Computed values

With DFT-PBEsol, we obtain for beta-TaNO in P2_1/c, #14 a min. internuclear distance of 2.011 Å. Calculations on CuGaSeTe in Cc, #9 with DFT-PBE yield a min. internuclear distance of 2.445 Å. Calculations on NbAs2 in C2/m, #12 with DFT-PBEsol yield a min. internuclear distance of 2.452 Å. Calculations on Ta4WTiC6 in C2/m, #12 with DFT-PBE yield a min. internuclear distance of 2.197 Å. Calculations on Hf3NbN4 in C2/m, #12 with DFT-PBE yield a min. internuclear distance of 2.212 Å. Calculations on Ni3Sn4 in C2/m with DFT (LDA) yield a min. internuclear distance of 2.496 Å. With DFT-PBE, we obtain for Sc2InAlN4 in C2/m, #12 a min. internuclear distance of 2.151 Å. Calculations on In4N3Cl3 in Cm, #8 with DFT-PBEsol yield a min. internuclear distance of 2.013 Å. Calculations on CoPdGeSi in P21 with DFT-PBEsol yield a min. internuclear distance of 2.391 Å. Calculations on TlBiSSe in C2/m, #12 with DFT-PBE yield a min. internuclear distance of 2.860 Å. Calculations on CrAlB3 in Cm, #8 with DFT-PBEsol yield a min. internuclear distance of 1.784 Å. With DFT-PBEsol, we obtain for In2SbAs in Cm a min. internuclear distance of 2.624 Å. Calculations on MgCdZnO3 in P2_1/m, #11 with DFT-r2SCAN yield a min. internuclear distance of 2.085 Å. Calculations on LaYSc2O6 in Cm, #8 with DFT (LDA) yield a min. internuclear distance of 1.971 Å. Calculations on MgGeO3 in C2/m, #12 with DFT-PBE yield a min. internuclear distance of 1.789 Å. With DFT-PBEsol, we obtain for ZrTiO4 in C2/m, #12 a min. internuclear distance of 1.755 Å.